DFT results

Y3CoTe (space group P21/m) by PET-OMat-S (machine-learned potential) => E_f -0.65 eV per atom
Pb5SnS6 (space group C2/m), neutral S-on-Pb antisite (site 1 of 3), 36-atom cell, from the pure elements by DFT (r2SCAN) => formation energy E_f 1.79 eV
Rh₄SiP (space group No. 166), Cl at the P position, 1 of 4 replaced by optB86b-vdW => average DOS within approximately ±0.4 eV of the Fermi level 0.517 states/eV per atom
Li5HF4 (space group R-3m), Zn substituting for Li (site 2 of 3), 1 in 20 by RS-DDH => computed energy gap between occupied and unoccupied states 3.338 eV, total magnetic moment per cell 1 μ_B, largest atomic spin magnetic moment 0.066 μ_B
Mn4GaC2As (space group P-6m2), (11-20) surface, 7.3 Å film by hybrid DFT (HSE06) (remark: doubtful: it includes the strain energy of another functional's geometry) => E_surf 1.32 J/m²
TiW₃(110) (space group No. 225), slab thickness = 4.4 Å by mBEEF => work function 4.68 eV
LiCeCu2P2 (space group P-3m1), (11-20) surface, 4.0 Å film by optPBE-vdW => E_vac − E_VBM 3.35 eV
CaB₂C₂ (space group No. 140) by DFT (LDA) => average volume per atom 10.1 Å3/atom
Ba₂VN₃ (space group No. 64) by MACE-MPA-0 (machine-learned potential) => E_f -1.06 eV per atom
Cd2Zn2Se3Te (space group R3m), (11-20) surface, 10.5 Å film by DFT-PBEsol => conduction band minimum below the vacuum level 4.19 eV
PdPt3Ge2 (space group Pmc21), (110) surface, 9.9 Å film by HISS => average DOS within approximately ±0.2 eV of the Fermi level 0.254 states/eV per atom
ScVF₆ (space group No. 225), neutral vacancy on the Sc sublattice, 32-site supercell, all Δμ = 0 relative to the elemental phases by r2SCAN+rVV10 (remark: doubtful: the run may have ended in a false, metastable or unconverged electronic or spin state) => formation energy E_f 9.06 eV